Computed values

compound; space group; system; method; remark; result; measured
orthorhombic Si₆Ti₂W; C222; -; LAK; doubtful: it includes the strain energy of another functional's geometry; formation enthalpy -0.36 eV/atom; -
rhombohedral Bi₂SeTe₂; R3m; -; optB88-vdW; -; cell volume per atom 34.0 Å³/atom; -
SbI₃ (antimony(III) iodide); -; 2D form; SCAN; -; ionization potential 6.30 eV; -
ilmenite-type sodium metaniobate; -; -; DFT-PBE; -; bulk modulus B0 78 GPa; NaNbO3 (Pbcm): bulk modulus = 157.5 GPa (298 K)